First-principles data

HSE06 ΔSCF on r²SCAN+rVV10 geometries gives a Cl atom (bonded to Cl) of intact adsorbed Cl2 on fluorinated (001)-oriented m-HfO₂ slab with 7.6 bridge-bonded F atoms per nm² (coverage 0.95 × 10¹⁴ cm⁻²) (remark: its lab check passed, but had no case like this; one of several forms of this termination; the surface is metastable, as it has a lower form; less sure, as electrons probably drifted into a level that the hole pulls down) a core-level Cl 2p3/2 binding energy (from the vacuum level of the adsorbate-free surface, calibrated to one measured line) of 206.08 eV.

r²SCAN+rVV10 predicts that the etch step (*O)2SiF2 + COF2(g) → (*O)SiF3 + *OCOF (COF2 breaking the Si-O back bond; once the site has reacted with 1 HF) on amorphous SiO₂ with a surface F coverage of 4.1 nm⁻² (Si site with initial bond lengths Si-F 1.56, 1.57 Å and Si-O 1.60, 1.60 Å, breaking the 1.60 Å bond, 1.45 nm² cell) (remark: this method missed its lab check on barriers; one patch of a glass that a learned potential made; one site of one small amorphous model; the surface is metastable, as it has a lower form) has an activation barrier (from the adsorbed state) of 1.83 eV, a transition-state energy (relative to the separated reactants) of 1.36 eV, a reverse barrier of 2.05 eV and an overall barrier (largest rise from any state to a later one) of 1.83 eV.